Computed values

Na(Cd)-Ag(Cd) in CdTe (charge 0, Cs symmetry) was studied in PBEsol at r2SCAN's lattice, where its mean bond length d_Na–Te from the defect Na to its 3 nearest Te atoms (64-atom host supercell, 1×1×1 k-mesh) equals 3.130 angstrom.